Simulation summary

- ScInSe$_{2}$ (R3m, rhombohedral), Zr$_{\mathrm{Sc}}$ center: r2SCAN+rVV10 with HSE06 band edges transition level above valence band (+1/0) 0.39 eV, transition level below conduction band (+1/0) 0.00 eV
- Cs$_{2}$RbCo(CN)$_{6}$ (001) (P2$_{1}$/c, monoclinic), outermost layer half a layer of Cs$_{2}$N$_{2}$, subsurface C: r2SCAN surface energy 0.23 J/m2
- MgH4C4O6 (C2/c), (111) surface, ending in half a plane of H over O, from the bulk band edges: HSE06 electron affinity 2.37 eV
- orthorhombic perovskite lanthanum gallate (100), outermost layer O, subsurface LaGaO: r2SCAN surface energy 1.35 J/m2
- LaRuSi (P4/nmm), (001) surface, ending in La over Si: r2SCAN surface energy 0.42 J/m2
- BaGa$_{2}$SiS$_{6}$ (010) (P1, triclinic), outermost layer S, subsurface Ba, from the bulk band edges: HSE06 electron affinity 2.38 eV
- Ag2O3 (Fdd2), (111) surface, ending in O over Ag, from the bulk band edges: HSE06 electron affinity 5.78 eV
- YScCu2As4 (P4mm), (102) surface, ending in As over ScCu: r2SCAN work function 4.33 eV
- BiScS$_{3}$ (P2$_{1}$/m, monoclinic), N$_{\mathrm{S}}$ center, site 2e at 0.52 0.25 0.36, in the growth that favours it most: r2SCAN+rVV10 with HSE06 band edges formation energy with Fermi level in mid gap 2.05 eV
- Zn$_{3}$BeS$_{4}$ (100) (P$\bar{4}$3m, cubic), outermost layer half a layer of Zn, subsurface 2 S, from the bulk band edges: HSE06 ionization energy 6.19 eV
- CuAl$_{3}$P$_{2}$Se$_{2}$ (P$\bar{4}$m2, tetragonal), Se$_{\mathrm{P}}$ center, in the growth that favours it most: r2SCAN with HSE06 band edges formation energy with Fermi level at valence band top (charge +1) -0.30 eV, formation energy with Fermi level at valence band top (charge 0) 1.53 eV, formation energy with Fermi level at valence band top (charge -1) 3.48 eV
- Ag$_{2}$PtBr$_{8}$ (C2/m, monoclinic): r2SCAN+rVV10 layer ionisation energy 6.77 eV, layer electron affinity 5.59 eV, layer thickness between outermost nuclei 3.53 Å, layer spacing in the crystal 4.99 Å, shortest contact between layers 3.71 Å
- beta-tungsten trioxide (Pbcn, orthorhombic), neutral V$_{\mathrm{O}}$ center, site 8d at 0.22 0.49 0.01, O-rich: r2SCAN unrelaxed formation energy 6.23 eV, change of net moment 0.0 μB
- monoclinic hafnium oxide (10$\bar{1}$), outermost layer O, subsurface Hf: r2SCAN filled surface states above valence top 0.14 eV, tensile surface stress averaged over directions 1.8 N/m
- 2H-tungsten ditelluride, Tm$_{\mathrm{W}}$ center: r2SCAN+rVV10 with HSE06 band edges (remark: further charges may be stable; 4f levels left out) transition level above valence band (+1/0) 0.11 eV, transition level below conduction band (+1/0) 1.13 eV, transition level above valence band (0/-1) 0.42 eV, transition level below conduction band (0/-1) 0.82 eV
- Hg$_{4}$BeSe$_{5}$ (I$\bar{4}$, tetragonal), V$_{\mathrm{Hg}}$ center, in the growth that favours it most: r2SCAN+rVV10 with HSE06 band edges (remark: further charges may be stable) formation energy with Fermi level at valence band top (charge +4) 1.72 eV, formation energy with Fermi level at valence band top (charge +3) 1.29 eV, formation energy with Fermi level at valence band top (charge +2) 1.17 eV, formation energy with Fermi level at valence band top (charge 0) 1.30 eV, formation energy with Fermi level at valence band top (charge -2) 1.91 eV